DFT results

[r2SCAN+rVV10 with HSE06 band edges] GaSe2 (P1, #1), arsenic substitutional on selenium, at (0.5, 0.89, 0.24), Wyckoff 1a: N_unpaired (q = 0) = 1, N_unpaired (q = -1) = 0.00
[r2SCAN with HSE06 band edges] AlTaO4 (aluminium tantalate) (C2/m, #12), tantalum antisite on the aluminum site: N_unpaired (q = +2) = 0.00, N_unpaired (q = +1) = 1, N_unpaired (q = 0) = 0.00, N_unpaired (q = -1) = 1
[r2SCAN+rVV10 with HSE06 band edges] In2Te2Se (Cc, #9), tin substitutional on indium, at (0.05, 0.26, 0.51), Wyckoff 4a: N_unpaired (q = +1) = 0.00, N_unpaired (q = 0) = 1, N_unpaired (q = -1) = 0.00
[r2SCAN with HSE06 band edges] B6As (boron subarsenide) (R-3m, #166), tin substitutional on arsenic (remark: further charges may be stable): N_unpaired (q = 0) = 1, N_unpaired (q = -1) = 0.00
[r2SCAN with HSE06 band edges] tetragonal zirconium oxide, iron in an interstitial position (remark: further charges may be stable): N_unpaired (q = +4) = 2, N_unpaired (q = +3) = 1, N_unpaired (q = +1) = 3, N_unpaired (q = 0) = 2
[r2SCAN+rVV10 with HSE06 band edges] AsP5 (Cm, #8), sulfur substitutional on phosphorus, at (0.26, 0, 0.14), Wyckoff 2a: N_unpaired (q = +1) = 0.00, N_unpaired (q = 0) = 1, N_unpaired (q = -1) = 0.00
[r2SCAN+rVV10 with HSE06 band edges] CdMgTe2 (I-42d, #122), lithium substitutional on magnesium (remark: further charges may be stable): N_unpaired (q = 0) = 1, N_unpaired (q = -1) = 0.00
[r2SCAN+rVV10 with HSE06 band edges] K2GeAs2 (Ibam, #72), germanium interstitial: N_unpaired (q = +2) = 0.00, N_unpaired (q = +1) = 1, N_unpaired (q = 0) = 0.00, N_unpaired (q = -1) = 1
[r2SCAN with HSE06 band edges] Pr5Si2O8(SeO3)3F (P-1), N on O's site, site 2i at 0.36 0.67 0.09: N_unpaired (q = +1) = 0.00, N_unpaired (q = 0) = 1, N_unpaired (q = -1) = 0.00
[r2SCAN+rVV10 with HSE06 band edges] SrSbS2F (P-1), Sn on Sb's site, site 2i at 0.27 0.6 0.63: N_unpaired (q = +1) = 0.00, N_unpaired (q = 0) = 1, N_unpaired (q = -1) = 0.00
[r2SCAN with HSE06 band edges] CaZrV2O8 (I-4m2), Al on Zr's site: N_unpaired (q = +2) = 1, N_unpaired (q = +1) = 0.00, N_unpaired (q = 0) = 1, N_unpaired (q = -1) = 0.00
[r2SCAN with HSE06 band edges] Mg2GeS4 (Pnma), Ge on S's site, site 8d at 0.17 0.52 0.25: N_unpaired (q = +3) = 1, N_unpaired (q = +2) = 0.00, N_unpaired (q = +1) = 1, N_unpaired (q = 0) = 2, N_unpaired (q = -1) = 1, N_unpaired (q = -2) = 0.00
[r2SCAN with HSE06 band edges] HgCd2O3 (R-3m), Hg vacancy (remark: further charges may be stable): N_unpaired (q = +2) = 2, N_unpaired (q = +1) = 1
[r2SCAN+rVV10 with HSE06 band edges] SnCdAg2Se2S2 (Fmm2, #42), nitrogen substitutional on selenium: N_unpaired (q = 0) = 1, N_unpaired (q = -1) = 0.00
[r2SCAN+rVV10 with HSE06 band edges] Ag2BeSnSe4 (I-4), Cr on Sn's site: N_unpaired (q = 0) = 2, N_unpaired (q = -1) = 3
[r2SCAN with HSE06 band edges] Nb2CaO4 (Pbcm, #57), vacancy on the oxygen sublattice, Wyck. 4d, x/a = 0.49, y/b = 0.64, z/c = 0.25: N_unpaired (q = 0) = 0.00, N_unpaired (q = -1) = 1, N_unpaired (q = -2) = 0.00